Simulation summary

ordered Ba0.25Sr0.75TiO3 [I4mm], V_O migration, ion charge: -2, path: the easiest
functional: r2SCAN on a learned potential's paths
migration barrier: 0.51 eV

diamond-cubic carbon, diffusion of interstitial Ag, singly positive
functional: HSE06 hybrid DFT
remark: r2SCAN's value in the smaller cell, where this and the later corrections are taken, differs from the larger cell's by 0.36 eV
migration barrier (in all three dimensions): 3.81 eV

3C-silicon carbide, vacancy-mediated O diffusion on the C sublattice, doubly positive
functional: HSE06 hybrid DFT
migration barrier (in all three dimensions): 5.06 eV
top of the highest hop in which the guest moves: 2.40 eV

ordered ZnGe0.5Si0.5N2 [I-4], diffusion of interstitial Zn, ion charge: 2, path: the easiest
functional: r2SCAN on a learned potential's paths
migration barrier: 0.60 eV

β-gallium(III) oxide, diffusion of interstitial Mn, doubly positive, unpaired electrons: 5
functional: HSE06 hybrid DFT
remark: this method missed its lab check
migration barrier (along [0 1 0]): 0.70 eV

bixbyite indium(III) oxide, diffusion of interstitial Mo, triply positive, unpaired electrons: 3
functional: r2SCAN meta-GGA
remark: At the lowest form or the saddle a carrier is only weakly bound, and spreads over much of the supercell; this method missed its lab check
migration barrier (in all three dimensions): 2.17 eV

diamond-cubic silicon, vacancy-mediated B diffusion on the Si sublattice, net charge 0, unpaired electrons: 1
functional: r2SCAN meta-GGA
migration barrier (in all three dimensions): 2.48 eV
top of the highest hop in which the guest moves: 2.48 eV

rhombohedral antimony triselenide [R-3m], V_Se migration, ion charge: -2, path: the easiest
functional: r2SCAN+rVV10 on a learned potential's paths
migration barrier: 0.52 eV

zinc blende aluminum arsenide, diffusion of interstitial N, singly negative
functional: RPA+ on r2SCAN's orbitals
migration barrier (in all three dimensions): 1.58 eV

AlTiN2 [P4/mmm], N migration by the vacancy mechanism, path: the easiest
functional: r2SCAN on a learned potential's paths
migration barrier: 2.62 eV

BaGe3 [P63/mmc], V_Ge migration, path: the easiest
functional: r2SCAN on a learned potential's paths
migration barrier: 0.21 eV

BeO [P63mc], Cr migration by the interstitial mechanism, wurtzite, charge 0, unpaired electrons: 4
functional: r2SCAN meta-GGA
migration barrier (in all three dimensions): 1.62 eV

WSe2, C migration by the interstitial mechanism, bulk 2H, charge 0
functional: HSE06 hybrid DFT
remark: this method missed its lab check
migration barrier (within the (0 0 1) plane): 1.83 eV

zinc blende cadmium telluride, diffusion of interstitial S, net charge 0
functional: HSE06 hybrid DFT
remark: The final single points moved r2SCAN's barrier by +0.14 eV, so it depends on the k-points, or on which electronic state a run finds
migration barrier (in all three dimensions): 0.41 eV

C-type lanthana, diffusion of interstitial La, ion charge: 3, path: the easiest
functional: r2SCAN on a learned potential's paths
migration barrier: 1.11 eV

zinc blende gallium(III) phosphide, diffusion of interstitial Si, net charge 0
functional: HSE06 hybrid DFT
migration barrier (in all three dimensions): 0.92 eV

TiO2 [P42/mnm], P migration by the interstitial mechanism, rutile, charge +5
functional: HSE06 hybrid DFT
remark: In r2SCAN a form with the displaced host atom further from the guest, or the host further rearranged, lies up to 0.5 eV below the lowest compact form
migration barrier (along [0 0 1]): 0.68 eV

ZnSe, H migration by the interstitial mechanism, zinc-blende, charge -1
functional: RPA+ on r2SCAN's orbitals
remark: this method missed its lab check
migration barrier (in all three dimensions): 1.07 eV

ordered Ga0.75Al0.25P [I-42m], diffusion of interstitial Al, ion charge: 3, path: the easiest
functional: HSE06 on a learned potential's paths
migration barrier: 1.25 eV

ordered zinc blende In0.5Ga0.5As, diffusion of interstitial Be, doubly positive
functional: HSE06 hybrid DFT
migration barrier (within the (0 0 1) plane): 0.96 eV

corundum aluminum oxide, vacancy-mediated N diffusion on the O sublattice, singly positive
functional: HSE06 hybrid DFT
remark: this method missed its lab check
migration barrier (in all three dimensions): 2.57 eV

monoclinic zirconium dioxide, diffusion of interstitial Na, singly positive
functional: RPA+ on r2SCAN's orbitals
remark: this method missed its lab check
migration barrier (within the (-1 0 2) plane): 2.56 eV

monoclinic hafnia, diffusion of interstitial Ni, net charge 0
functional: HSE06 hybrid DFT
remark: this method missed its lab check
migration barrier (within the (1 0 0) plane): 1.85 eV

zinc blende indium(III) phosphide, vacancy-mediated Hf diffusion on the In sublattice, doubly negative
functional: r2SCAN meta-GGA
migration barrier (in all three dimensions): 1.60 eV
top of the highest hop in which the guest moves: 1.06 eV